First-principles data

At the harmonic transition-state theory on rev-vdW-DF2 level, the elementary step CH₃OH* → CH₃* + OH* on Mo(321) at an Br precoverage of 6.3 nm⁻² (surface cell area 1.11 nm²) (remark: this method missed its lab check on clean surfaces' barriers; a structure isn't fully relaxed; the layer rearranges into a higher form than its reference, and a lower one may exist; a lower path, on which other bonds change too, may exist; any barrier to entering the layer is left out) shows a log10 of the probability of reaction per impinging gas molecule at 300 °C, provided the layer does not block it of -3.8.
At the r2SCAN+rVV10 level, polar orthorhombic (Pca21) HfO2 with Ca on 6.25% of the cation sites and compensating vacancies on 3.12% of the O sites ((111) film at 0% biaxial strain, one quasi-random Hf30Ca2O62 cell, lowest unconstrained path found for polarization reversal in 32 formula units) (remark: not checked against measurements) shows a barrier height for polarization switching of 28.0 meV per formula unit.